Computed values

r2SCAN predicts that Na4Zn2Sn3O10 in Cm has an average volume per atom of 12.4 A^3/atom.